DFT results

[r2SCAN ΔSCF on r2SCAN+rVV10 geometries] clean (100) facet of the cubic polymorph of TaN (distorted structure), surface Ta atom (bonded to 5 N, and to Cl of the adsorbate; 0.6 Å below the adsorbate-free surface's top heavy atom) beside reacted Cl2 (split into 2 × Cl (on Ta)), surface coverage 0.65 nm⁻² (remark: its lab check passed, but had no case like this; the thin slab distorts; the surface is metastable, as it has a lower form; the slab is probably too thin, so it may be 0.4 eV off; its calibration, in a metal, may not carry over; other products may be lower): core-level Ta 4f7/2 binding energy (from the Fermi level, calibrated to one measured line) = 23.77 eV